First-principles data

Q: What does r2SCAN+D3(BJ) give for monoclinic AgP2SbSe6 in No. 5?
A: The volume is 25.6 Å³/atom.

Task: estimate the DFT-LDA result for trigonal Ge5Si3 in No. 156.
Answer: calculated widest gap in the density of states around EF 0.416 eV and calculated E_gap (HOMO-LUMO) 0.416 eV

Q: What does DFT-LDA give for the (100) surface of Mg3Zn2O5 in C2/m (8.6 Å film)?
A: The conduction band minimum below the vacuum level is 4.35 eV.

Q: What does GGA-PBEsol give for cubic rubidium silver indium bromide (Rb2AgInBr6) in No. 225?
A: The E_f is -1.24 eV atom⁻¹.

Q: What does GGA-PBE give for a ullmannite-type PdSbS(001) slab in No. 198 (d_slab = 9.4 Å)?
A: The WF is 4.76 eV.

Q: What does GGA-PBEsol give for a H_O center in ilmenite LiNbO3 (sublattice concentration 1/24)?
A: The total magnetic moment per cell is 1 μ_B and the maximum atom-resolved spin moment is 0.211 μ_B.

Q: What does GGA-PBE give for L10 PtPd in No. 123 (-0.5% biaxial strain in the (001) plane) (remark: doubtful)?
A: The density of states N(E) averaged over approximately EF ± 0.4 eV is 1.579 states/eV per atom.

Task: estimate the GGA-PBE result for a Hg_Al center (site 1 of 2) in trigonal indium gallium aluminum nitride (InGa3Al2N6) in No. 156 (sublattice concentration 1/6) (remark: doubtful: it includes the strain energy of another functional's geometry).
Answer: substitution energy 5.91 eV

Q: What does r²SCAN give for As substituting for Si (next to 1 Ni, 5 Pt and 2 Si) in NiPt3Si4 in Pm (6.25% As)?
A: The lattice parameter along the a axis is 5.498 angstrom, the unit-cell parameter b is 3.554 angstrom, the lattice parameter c is 5.923 angstrom, the mean dopant–neighbour distance over the 8 closest atoms is 2.635 angstrom and the relative change in volume per atom is 1.052 %.

Task: estimate the DFT-LDA result for a (101) slab of tetragonal strontium copper sulfide (SrCu2S2) in No. 139 (d_slab = 10.7 Å).
Answer: calculated VBM–CBM gap 0.63 eV

Q: What does SevenNet-l3i5 (machine-learned potential) give for Nb2WCN2 in Amm2?
A: The shear modulus (VRH average) is 118.0 GPa and the Young's modulus (Voigt–Reuss–Hill average) is 313.5 GPa.

Task: estimate the revPBE result for an orthorhombic IrSbTe(100) slab in No. 29 (d_slab = 6.4 Å).
Answer: conduction band minimum below the vacuum level 4.35 eV

Task: estimate the DFT-LDA result for a L11 PtCu(11-20) slab in No. 166 (d_slab = 8.2 Å) (remark: doubtful: it includes the strain energy of another functional's geometry).
Answer: surface energy γ 2.71 J m-2

Q: What does PBE0@PBE give for monoclinic indium gallium aluminum nitride (InGaAl2N4) in No. 8?
A: The calculated Eg (direct) is 3.578 eV.

Task: estimate the GGA-PBE result for an As_Ge center (site 1 of 2) in R8 Ge in No. 148 (sublattice concentration 1/32).
Answer: lattice parameter along the a axis 10.05 angstrom, lattice parameter c 5.974 angstrom, mean dopant–neighbour distance over the 4 closest atoms 2.575 angstrom and relative change in volume per atom 0.708 %

Task: estimate the GGA-PBEsol result for a Sn_Al center (next to 9 Al and 4 Rh) in tetragonal RhCuAl6 intermetallic in No. 123 (sublattice concentration 1/24) (remark: doubtful).
Answer: density of states N(E) averaged over approximately EF ± 0.4 eV 0.413 states/eV per atom